formula; system; method; remark; zinc 2p3/2 core-electron binding energy shift (ΔCEBE) from the same level in the substrate [eV]
hydroxylated wurtzite ZnO(0001) (5.6 bridging OH/nm²); "surface Zn atom (bonded to 5 O; 1.1 Å below the adsorbate-free surface's top heavy atom) beside intact adsorbed N2H4, coverage 0.92 per nm²"; HSE06 ΔSCF on r2SCAN+rVV10 geometries; "the slab has an unscreened polarization field; the slab's own field lowers the top's lines by roughly 0.2 eV against the substrate's; a bond of the surface opens"; 0.18